At the MS0 level, Ir₆CrMo (P4/mmm, #123) (remark: doubtful: it includes the strain energy of another functional's geometry) shows an E_f of -0.3 eV per atom.